First-principles data

* Cu₃AgTiTe₄ in I222, no. 23: PET-OMat-S (machine-learned potential) E_form -0.28 eV/atom
* Sc₂MnS₄ in C2/m, no. 12, Cu replacing Mn, 1 in 4: r2SCAN meta-GGA cell parameter a 13.54 angstrom, unit cell dimension b 3.684 angstrom, unit-cell parameter c 6.390 angstrom, ⟨d⟩ from the doped site to its 6 NNs 2.556 angstrom, per-atom volume change ΔV/V0 -1.299 %
* Au₂BrI in P4₂cm, no. 101, two-dimensional structure, 1 layer: optB88-vdW (remark: doubtful) electron affinity 3.35 eV
* CaP4 in P21/c, (010) surface, 7.7 Å film: r2SCAN meta-GGA ionisation energy 4.52 eV
* hexagonal La2O3 in P-3m1, (10-11) surface, 8.9 Å film: r2SCAN meta-GGA electron affinity 0.73 eV; vs measured: La2O3 (P-3m1): electron affinity 1.9 eV
* AgIBr₂ in C2/m, no. 12: r2SCAN meta-GGA calculated energy band gap 0.69 eV
* Nb₄NiInC₂ (112̄0) in P6̄m2, no. 187, 7.8 Å film: DFT (PBEsol) work function φ 3.70 eV
* wurtzite ZnO in P63mc, Te substituting for Zn, 1 in 18: evGW0@r2SCAN calculated E_LUMO − E_HOMO 1.512 eV
* NaMg₂AlS₄ in I4̄2m, no. 121: HISS calculated minimum vertical band gap 5.104 eV
* BSe in Fmm2, no. 42, two-dimensional structure, 3 layers: DFT-LDA calculated energy band gap 2.08 eV
* LiFePO4 in Cmcm, neutral Fe vacancy, 28-atom cell, from the pure elements: r2SCAN+rVV10 (remark: doubtful: it includes the strain energy of another functional's geometry) defect formation enthalpy ΔHf 1.43 eV
* RuNiCuAl2 in I4mm, (100) surface, 4.4 Å film: SevenNet-0 (machine-learned potential) surface formation energy 2.08 J m⁻²
* BeCd₃S₂Te₂ (112̄0) in R3m, no. 160, 8.4 Å film: HSE12 calculated minimum vertical band gap 2.683 eV
* Ni₂VP₃ (010) in Pmc2₁, no. 26, 8.6 Å film: r2SCAN meta-GGA density of states N(E) averaged over approximately EF ± 0.2 eV 0.478 states/eV per atom, DOS spin polarization near EF -4.85 %, highest spin moment of any atom 1.443 μ_B
* MgPtNiAl in F4̄3m, no. 216: v2-sregTM density of states N(E) averaged over approximately EF ± 0.4 eV 0.503 states/eV per atom
* AgSO4 in P-1, neutral O vacancy (site 2 of 4), 36-atom cell, from the pure elements: HSE06 hybrid DFT (remark: doubtful: it includes the strain energy of another functional's geometry) defect formation enthalpy ΔHf 1.29 eV
* Ta₆Ru₅Rh (100) in C2/m, no. 12, 18.7 Å film: r2SCAN+SOC (remark: doubtful: it includes the strain energy of another functional's geometry) surface formation energy 3.01 J m⁻²
* BaCoSi₂ in Pmmn, no. 59: DFT (PBEsol) atomic volume 19.6 Å3/atom
* Sc₅SiSeS₄ in C2/m, no. 12: DFT (PBEsol) atomic volume 19.4 Å3/atom
* Hf₆ZrC₃N₄ in C2/m, no. 12, neutral vacant C site (site 2 of 2), 42-atom cell, from the pure elements: vdW-DF2 (remark: doubtful: it includes the strain energy of another functional's geometry) defect formation enthalpy ΔHf 1.75 eV
* HfTiNi2 in P21/m, (100) surface, 9.5 Å film: DFT (PBEsol) density of states N(E) averaged over approximately EF ± 0.2 eV 0.844 states/eV per atom
* TiAu₉ in C2/m, no. 12: r2SCAN meta-GGA density of states N(E) averaged over approximately EF ± 0.4 eV 0.434 states/eV per atom
* SrCu₂As₂ (100) in P4/nmm, no. 129, 10.6 Å film: SevenNet-l3i5 (machine-learned potential) surface formation energy 0.56 J m⁻²
* BaLa₂Co (112̄0) in R3̄m, no. 166, 4.0 Å film: r2SCAN meta-GGA work function φ 2.21 eV
* Al₄As₃Sb in Amm2, no. 38, neutral vacant Al site (site 2 of 5), 48-atom cell, from the pure elements: optB88-vdW (remark: doubtful: it includes the strain energy of another functional's geometry) defect formation enthalpy ΔHf 2.66 eV
* CaSc₄Ga₅ in P4/mmm, no. 123: r2SCAN meta-GGA atomic volume 19.7 Å3/atom
* YPdBC in P4/nmm, no. 129: PET-MAD-S 1.6 (machine-learned potential) E_form -0.65 eV/atom
* PtNi₂B in Cmcm, no. 63: HSE06 hybrid DFT E_form -0.24 eV/atom
* Mo6Ag in Fmmm, (010) surface, 8.8 Å film: r2SCAN+D3(BJ)-ATM density of states N(E) averaged over approximately EF ± 0.2 eV 0.853 states/eV per atom
* Zr₅Te₆ in P3̄m1, no. 164, Mg replacing Zr (site 1 of 4), 1 in 15: SOGGA11 (remark: doubtful: it includes the strain energy of another functional's geometry) substitution energy E_sub 1.58 eV
* NdCuAl₃ in I4mm, no. 107: r2SCAN meta-GGA net spin moment 0.65 Bohr magnetons per atom
* WPd₁₂ in Im3̄, no. 204, neutral C at an interstitial site, 26-atom cell: DFT (PBEsol) density of states N(E) averaged over approximately EF ± 0.4 eV 0.930 states/eV per atom